First-principles data

We ran RPBE on diffusion of the Si vacancy along the (103)[010] symmetric tilt grain boundary in C11b WSi2 (remark: not checked against measurements) and found that its segregation energy relative to the same defect in bulk WSi2 (negative = favourable) is -1.44 eV.